DFT results

- O dangling bond (backed by two Hf) with Cl in place of the O near the interface of amorphous HfO2 on monolayer MoS2, within non-crystalline HfO2, 1.4 Å from interface no. 2: HSE06+D3(BJ) (remark: one site in one model; shallow levels aren't counted) thermodynamically stable charge state over the entire 1L-MoS2 band gap 0.00 e
- an O vacancy with added 2 F near the interface of amorphous SiO2 on monolayer MoS2, 1.8 Å into the amorphous SiO2 from interface 1: r2SCAN+rVV10 (remark: one site in one model; shallow levels aren't counted) thermodynamically stable charge state over the entire 1L-MoS2 band gap 0.00 e